First-principles data

cubic Li2InPb (Fm-3m) was studied in r2SCAN, where its atomic volume equals 20.7 Å³/atom.